First-principles data

- CuPt-ordered In2PAs (space group R3m), Ge on the In site (Ge_{In}) (next to 3 As and 1 P), 1 in 14: PET-MAD-S 1.6+D3(BJ) (machine-learned potential) substitutional energy 0.70 eV
- Li2Cu2SeTe (space group P4mm), Bi on the Te site (Bi_{Te}), 1 in 4: revTPSS (remark: doubtful: it includes the strain energy of another functional's geometry) substitutional energy 1.29 eV
- Ni2Al5 (space group P63/mmc), Co substituting for Ni (9-fold site), 1 in 8: PBEsol substitutional energy -0.15 eV
- Au3Cu (space group Pm-3m), Pt substituting for Cu, 1 in 8: SevenNet-l3i5 (machine-learned potential) substitutional energy 0.37 eV